1. TlMnCl3 (Pnma), (010) surface, 5.6 Å film: DFT-HSE06 EA 2.93 eV
2. monoclinic USeO5 (P21/m), 2D slab, thickness 1 layer: r²SCAN+D3(BJ) EA 5.05 eV
3. rhombohedral silver aluminium diselenide (AgAlSe2) (R-3m), (10-10) surface, slab thickness = 6.4 Å: DFT-HSE06 EA 4.44 eV
4. tetragonal Sr2ZnO2I2 (I4/mmm), 2D slab, 3-layer: rVV10 EA 4.07 eV
5. monoclinic InTaOBr4 (C2), 2D slab, thickness 1 layer: DFT-HSE06 EA 4.95 eV
6. (110)-oriented orthorhombic Ag2CdSiSe2Te2 surface (Fmm2), slab thickness = 12.1 Å: DFT-PBEsol (remark: doubtful: the cells may differ in a second way, such as a distortion that only some of them made, so their differences needn't come from the stated change) EA 4.57 eV
7. Nb2Mo3S7Se3, sheet: HISS (remark: doubtful) EA 5.90 eV
8. monoclinic silver antimony disulfide (AgSbS2) (P2/c), (001) surface, slab thickness = 5.4 Å: DFT-HSE06 EA 4.07 eV
9. monoclinic CaPS3 (C2/m), 2D slab, thickness 1 layer: HSE06+D3(BJ) EA 3.88 eV
10. (11-20)-oriented trigonal In4N3As surface (P3m1), slab thickness = 3.7 Å: HISS EA 3.52 eV
11. (100)-oriented Gd2S3-type scandium sesquioxide surface, slab thickness = 11.2 Å: mBEEF EA 3.78 eV
12. (110)-oriented monoclinic Ca2Ti2SnO8 surface (C2/m), slab thickness = 10.5 Å: DFT-HSE06 EA 2.35 eV